With CHGNet 0.3.0 (machine-learned potential), we obtain for LuGaAl2O6 (space group R3) ((10-10) biaxial strain, ε∥ = +2.4%, ε⊥ = 0) a strain-induced change in total energy of 12.45 meV/atom and an average in-plane stress (tensile positive) of 6.991 GPa.
With r2SCAN+D4, we obtain for hexagonal La2O3 (space group P-3m1) (-0.75% equibiaxial strain in (10-10)) a strain-induced change in total energy of 0.841 meV/atom and an average in-plane stress (tensile positive) of -0.941 GPa.
Calculations on Hg3S2Te (space group C2) (+3.6% equibiaxial strain in (100)) with PBE+D3 yield a strain-induced change in total energy of 8.173 meV/atom and an average in-plane stress (tensile positive) of 1.058 GPa.
Calculations on NiIn4 (space group Ccce) (-1% equibiaxial strain in (001)) with SevenNet-l3i5 (machine-learned potential) yield a strain-induced change in total energy of 1.041 meV/atom and an average in-plane stress (tensile positive) of -0.724 GPa.
With SevenNet-l3i5 (machine-learned potential), we obtain for GaAl3As4 (space group P2/m) (+1% equibiaxial strain in (100)) a strain-induced change in total energy of 0.828 meV/atom and an average in-plane stress (tensile positive) of 0.708 GPa.
Calculations on Cs2SnGeBr3Cl3 (space group Pmmm) (-3% equibiaxial strain in (001)) with PBEsol (remark: doubtful) yield a strain-induced change in total energy of 14.02 meV/atom.
Calculations on AgCuCl2 (space group P3m1) (+3.6% biaxial strain in the (0001) plane, other dimensions held) with PBE yield a strain-induced change in total energy of 10.55 meV/atom and an average in-plane stress (tensile positive) of 2.109 GPa.
Calculations on Li2W2O7 (space group P-1) (-1% biaxial strain in the (001) plane) with optB88-vdW yield a strain-induced change in total energy of 0.880 meV/atom and an average in-plane stress (tensile positive) of -1.076 GPa.
Calculations on Pb4SSe2Te (space group C2/m) (-1% uniaxial strain along [010]) with PBE yield a strain-induced change in total energy of 0.522 meV/atom and a σ (uniaxial, tension positive) of -0.547 GPa.
With PET-OMAD-S (machine-learned potential), we obtain for RhCuAl4 (space group I422) (uniaxially strained by +3.6% along [001]) a strain-induced change in total energy of 6.829 meV/atom and a σ (uniaxial, tension positive) of 3.783 GPa.
With PET-MAD-S 1.6 (machine-learned potential), we obtain for HfZrTiN3 (space group P3m1) (+1.5% equibiaxial strain in (0001)) a strain-induced change in total energy of 5.824 meV/atom and an average in-plane stress (tensile positive) of 5.532 GPa.
Calculations on WSeTe (space group P6_3mc) ((0001) biaxial strain, ε∥ = -2.25%, ε⊥ = 0) with SevenNet-0+D3(BJ) (machine-learned potential) yield a strain-induced change in total energy of 14.11 meV/atom and an average in-plane stress (tensile positive) of -4.715 GPa.
Calculations on cotunnite (PbCl2) (space group Pnma) (+3.6% biaxial strain in the (010) plane) with PBEsol yield a strain-induced change in total energy of 5.991 meV/atom and an average in-plane stress (tensile positive) of 1.011 GPa.
Calculations on SnSiO4 (space group P2) (uniaxial ε_[010] = +2%, ε⊥ = 0) with PET-OMat-S (machine-learned potential) yield a strain-induced change in total energy of 0.810 meV/atom and a σ (uniaxial, tension positive) of 0.820 GPa.
With non-SCC DFTB (tight binding), we obtain for SiO2 (space group Ima2) (+0.5% biaxial strain in the (001) plane) a strain-induced change in total energy of 0.355 meV/atom and an average in-plane stress (tensile positive) of 0.682 GPa.
With PET-OMAD-S+D3(BJ) (machine-learned potential), we obtain for InGa3N4 (space group Cm) (+3% equibiaxial strain in (100)) a strain-induced change in total energy of 23.24 meV/atom and an average in-plane stress (tensile positive) of 9.653 GPa.